Calculated properties

DFT (PBEsol) gives a neutral Li vacancy in Li2VAlO4 (space group Pmmn, no. 59) (supercell size: 32 atoms, reference: pure elements) a formation energy of 1.34 eV.
DFT-LDA gives ilmenite sodium antimonate(11-20) (10.7 Å thick layer) an electron affinity of 5.17 eV.
DFT (PBEsol) predicts that a neutral Al vacancy (site 3 of 6) in Ti2NbMoAl12 (space group Pmmm, no. 47) (supercell of 32 atoms) has a density of states within about 0.4 eV of the Fermi energy of 0.399 states/eV per atom.
DFT (PBE) gives Sc3InAlN5(010) (space group Imm2, no. 44) (6.8 Å thick layer) an IP of 4.01 eV.
DFT (PBEsol) predicts that PZT 50/50 (space group P4mm, no. 99) has a polycrystalline shear modulus in the Voigt-Reuss-Hill approximation of 45.29 GPa, a Young's modulus (Voigt–Reuss–Hill average) of 119.9 GPa, an elastic constant C11 of 247.3 GPa, an elastic constant C12 of 81.19 GPa, an elastic constant C13 of 83.57 GPa and an elastic constant C33 of 111.6 GPa. Experiment gives PbZr0.5Ti0.5O3 (alloy) a shear modulus of 30 GPa (ceramic, sample possibly porous).
MACE-MPA-0 (machine-learned potential) gives a neutral Ru vacancy (site 1 of 2) in WMoRu6 (space group P-6m2, no. 187) (supercell size: 24 atoms, reference: pure elements) a formation energy of 2.79 eV.
HSEsol predicts that an In-for-Si substitution (site 3 of 3) in SnSiGe2 (space group P3m1, no. 156) (1 out of 9) (remark: doubtful) has a total spin moment ms of the cell of 0.009 μB and a maximum site-projected spin moment of 0.001 μB.
DFT (PBE) predicts that a 2D sheet of Bi3Sb3Se4Te5 (remark: doubtful) has an IP of 5.12 eV.
DFT (PBE) predicts that ScGaO3 (space group R3c, no. 161) has a heat of formation of -2.64 eV atom⁻¹.
DFT-LDA gives a neutral Se self-interstitial in W3S4Se2 (space group P3m1, no. 156) (supercell size: 36 atoms, reference: pure elements) (remark: doubtful: it includes the strain energy of another functional's geometry) a formation energy of 2.51 eV.
r2SCAN meta-GGA gives YCo2Ge2(100) (space group I4/mmm, no. 139) (5.9 Å thick layer) a workfunction of 4.15 eV.
DFT (PBE) predicts that NiZnSn8(100) (space group C222, no. 21) (6.5 Å thick layer) has a mean nearest-neighbor separation of 2.733 Å, a distance between the top and bottom atomic planes of the slab of 4.211 Å and a min. internuclear distance of 2.606 Å.
DFT (PBE) predicts that FeCoNi(001) (space group P2/m, no. 10) (18.4 Å thick layer) has a magnetization M of 1.67 μB per atom.
DFT (PBE) gives SnSi3 (space group R3m, no. 160) a calculated band gap of 0.19 eV.
DFT-LDA predicts that a 2D sheet of 3R-MoSSe (space group R3m, no. 160) (number of layers: 2) (remark: doubtful) has an electron affinity of 4.02 eV.
DFT (PBEsol) predicts that silicon ditelluride(110) (space group I-42d, no. 122) (15.5 Å thick layer) has a surface energy γ of 0.47 J/m^2.
DFT (PBE) predicts that InGaTe2(11-20) (space group R-3m, no. 166) (6.3 Å thick layer) has a workfunction of 4.23 eV.
HSE06 hybrid DFT gives a neutral C vacancy in HgSnCO (space group R3m, no. 160) (supercell of 64 atoms) a calculated largest energy gap near the Fermi level of 0.560 eV and a calculated HOMO-LUMO energy gap ΔEHL of 0.183 eV.
DFT (PBEsol) gives a 2D sheet of Zr2Sn2S5Se3 a heat of formation of -0.86 eV atom⁻¹.
PET-MAD-S 1.6 (machine-learned potential) predicts that LaThZn (space group Ima2, no. 46) (remark: doubtful: it relaxed to a cell whose proportions differ from the given one's by over 8%) has a V/N of 27.8 Å3/atom.
MEAM (force field) gives Co3Pt(111) (space group Pm-3m, no. 221) (8.3 Å thick layer) a surface energy γ of 1.98 J/m^2.
r2SCAN meta-GGA predicts that a 2D sheet of tungsten disulphide has a maximum zone-centre vibrational frequency of the computational cell of 437.1 1/cm.
RPBE predicts that La2Al3In (space group Pmm2, no. 25) has a density of states within about 0.4 eV of the Fermi energy of 0.613 states/eV per atom.
DFT (PBEsol) gives In4Sb3As (space group P-43m, no. 215) a V/N of 33.0 Å3/atom.